We ran r2SCAN + SOC on negative charge carriers (e⁻) in rhombohedral CeNa8Si6O18 (R-3m) (remark: The undoped crystal's own electrons and holes change the coefficient by 10 μV/K or more up to 10¹⁸ per cm³ at 900 K, and the second set's often at heavier doping and lower temperature too. Those values hang on the gap, and on giving electrons and holes the same relaxation time. r2SCAN usually makes a gap too narrow. HSE06 gives these bands a gap of 3.84 eV; The electrons are so heavy that they may hop rather than move in bands, which the calculation assumes) and found that its Seebeck coefficient S at T = 900 K and doping concentration 1e+18 cm⁻³ is -715 uV/K.

When p-type carriers in tetragonal Lu2Ba3O6 (I4/mmm) is calculated with HSE06 + SOC, the Seebeck coefficient S at T = 900 K and doping concentration 1e+18 cm⁻³ is 840 uV/K, the Seebeck coefficient S at T = 900 K and doping concentration 1e+19 cm⁻³ is 642 uV/K, the Seebeck coefficient S at T = 900 K and doping concentration 1e+20 cm⁻³ is 444 uV/K and the Seebeck coefficient S at T = 900 K and doping concentration 1e+21 cm⁻³ is 250 uV/K.